With r2SCAN, we obtain for Tb2Mo3Si4 [P21/c] a CIE L* of 75, an a* of 0.00, a CIELAB b* of 1 and a CIELAB chroma C* of 1. Calculations on YZrAs2 [P4/mmm] with r2SCAN yield a number of electrons in occupied 4d states per Y atom of 2.1, a number of electrons in occupied 4d states per Zr atom of 2.9, an occupied Zr 4d band centre relative to EF of -3.11 eV, a number of electrons in occupied 4s states per As atom of 1.5, an occupied As 4s band centre relative to EF of -11.49 eV and a number of electrons in occupied 4p states per As atom of 3.9. With r2SCAN+rVV10, we obtain for C2H5ClCuO4 [P21/c] an on-site magnetic moment m_Cu of 0.68 μB and an on-site magnetic moment m_Cl of 0.06 μB. With r2SCAN+U, we obtain for Ba4TiRe2O12 [R-3m] a calculated insulating-spin bandgap of 2.78 eV.